DFT results

| formula | symmetry | method | net magnetic moment μ [μ_B/atom] |
|---|---|---|---|
| Mg2GeSiP4 | Pc, no. 7 | DFT (r2SCAN) | 0.00 |
| thallium beryllium selenide (Tl2BeSe4) | I-42m, no. 121 | r²SCAN+rVV10 | 0.00 |